Computed values

Si grain-boundary diffusion in the (20-21)[1-210] symmetric tilt GB of HCP Ru by DFT (PBEsol) (remark: the same calculation in r2SCAN missed its lab check) → energy change on segregation from the lowest-energy site in bulk Ru (negative if energetically favourable) -0.68 eV